Simulation summary

## gaseous BH3(PH3), name: trihydrido(phosphine)boron
binary-encounter-Bethe (BEB) theory on Hartree-Fock orbitals with an ωB97M-V threshold results
remark: not checked against measurements
σ_ion (total, electron impact, 12 eV): 0.331 Å²
σ_ion (total, electron impact, 15 eV): 1.52 Å²
σ_ion (total, electron impact, 20 eV): 3.51 Å²
σ_ion (total, electron impact, 30 eV): 6.23 Å²
σ_ion (total, electron impact, 50 eV): 8.04 Å²
σ_ion (total, electron impact, 70 eV): 8.16 Å²

## amorphous In-Ga-Zn-O (In:Ga:Zn = 2:1:1), O atom (bonded to 3 In and 1 Zn; 3.76 Å from the defect) at interstitial H (charge +1; as a hydroxyl; nearest metals Ga at 2.5 Å, In at 2.6 Å, In at 2.6 Å, Zn at 2.8 Å and In at 2.9 Å)
DFT (r2SCAN) results
remark: such values missed their lab check; a learned potential made the glass; the sign means little, as η is near 1
¹⁷O C_Q: 1.59 MHz
quadrupolar asymmetry: 0.98

## alpha-quartz silica (P3₂21), Al_{Si} center, total spin moment of 2 μB in the +1 charge state and 1 μB in the 0 charge state
hybrid DFT (HSE06) results
remark: the carrier changes its orbital on the way; from an extrapolated curve; such barriers missed their lab check, and real ones can be far lower
classical barrier for hole capture at charge state 0 (configuration-coordinate diagram): 0.16 eV
Marcus-theory energy barrier to hole capture, initial charge 0: 0.16 eV

## amorphous In-Ga-Zn-O (In:Ga:Zn = 3:1:2), O atom (bonded to 2 In and 1 Zn; 2.67 Å from the defect) at an O vacancy holding one H (charge -1; as H on metal; the missing O was bonded to 4 In; nearest metals In at 1.9 Å, In at 2.0 Å, In at 2.3 Å, In at 2.3 Å and Ga at 3.5 Å)
LAK on r2SCAN geometries results
remark: such values missed their lab check; a learned potential made the glass; metals trap two of the electrons, and in HSE06 such forms are almost never as stable as charge +1
¹⁷O C_Q: 5.20 MHz

## adsorbed CH₃C(CH₂)CH₃ on Si-terminated Mo₃Si(110)
optB88-vdW//rev-vdW-DF2 results
remark: the same calculation in rev-vdW-DF2 missed its lab check on binding energies
Gibbs free energy change on adsorption (harmonic) at 200 °C and 10 Pa: 0.55 eV
Gibbs free energy change on adsorption (harmonic) at 300 °C and 10 Pa: 0.78 eV
Gibbs free energy change on adsorption (harmonic) at 400 °C and 10 Pa: 1.02 eV

## bare TiSi₂ (C54) (001), HfCl4 adsorbed on a full inhibitor layer of trimethoxy(propyl)silane (bound by Si(nPr)(OMe)3 → SiC5H13O2* + CH3O*; 1.3 per nm²), less one molecule per cell,, 1.57 nm² surface unit cell
r2SCAN+rVV10 results
remark: the slab has a lower form
shortest distance from the molecule's Cl to the surface's Ti: 2.45 Å
shortest distance from the molecule's Hf to the surface's Si: 2.60 Å
Δz of the precursor's Hf from the undisturbed layer's top heavy atom, positive above it: -1.5 Å
net molecular charge in the adsorbed state (Bader partitioning): -0.95 e

## Ni–Y pair (neutral atoms, isolated), head-on impact, CM-frame energies, lowest electronic state obtained
scalar-relativistic LDA results
remark: not checked against measurements
minimum interatomic separation R_min in a collision at 1 eV: 1.557 Å
minimum interatomic separation R_min in a collision at 3 eV: 1.506 Å
minimum interatomic separation R_min in a collision at 10 eV: 1.389 Å
minimum interatomic separation R_min in a collision at 30 eV: 1.223 Å
minimum interatomic separation R_min in a collision at 100 eV: 1.000 Å
minimum interatomic separation R_min in a collision at 300 eV: 0.797 Å

## gas-phase reaction Mo(C6H6)(CO)3 → Mo(CO)3 + C6H6
r2SCAN-D4//PBE0-D3(BJ) results
remark: not checked against measurements
bond dissociation enthalpy, ΔH_298: 243.7 kJ mol⁻¹

## O vacancy holding one H in amorphous In-Zn oxide (In:Zn = 2:1), 18 sampled electron trap sites, E_F at the CBM
DFT (r2SCAN) results
remark: a learned potential made the glass; not checked against measurements
fraction of sites where charge state +1 has the lowest formation energy: 100 %

## an isolated pair of neutral Kr and Pt atoms, lowest electronic state found, relative to the separate atoms
scalar-relativistic MP2 results
remark: not checked against measurements; lacks spin-orbit coupling, which matters here
interaction energy ΔE_int at 1.1 Å: 143.0 eV
interaction energy ΔE_int at 1.2 Å: 89.94 eV
interaction energy ΔE_int at 1.3 Å: 56.79 eV
interaction energy ΔE_int at 1.4 Å: 35.69 eV
interaction energy ΔE_int at 1.5 Å: 22.12 eV
interaction energy ΔE_int at 1.6 Å: 13.35 eV

## the third intermediate in the aqueous cleavage of the Si-N bond of Si(NH2)3-N(CH3)SiH3 (a cluster model of SiCN) by H3PO4, 3 further explicit waters, etchant at 1 mol/L, associative path; at this point: adduct
B3LYP-D4/C-PCM results
Si–N(leaving group) distance: 2.005 Å
new-bond length d(Si–O): 1.681 Å
bond angle between the newly attached and departing groups: 85 °

## α-silicon nitride, vanadium atom occupying a silicon lattice site, Wyckoff 6c, CN = 4 (N), d_avg = 1.74 Å
hybrid DFT (HSE06) results
remark: this method missed its lab check on levels
ZPL position for electron capture by a center of charge 0: 3.40 eV
E_rel (e⁻ capture at q = 0): 0.76 eV
mean phonon energy ħω for electron capture at q = 0: 111 meV
lower limit on the Huang–Rhys factor for electron capture by a center of charge 0: 6.8
configuration-coordinate crossing-point barrier for electron capture by the 0 charge state: 2.30 eV
luminescence band maximum for radiative capture of an electron by the defect with charge 0: 2.64 eV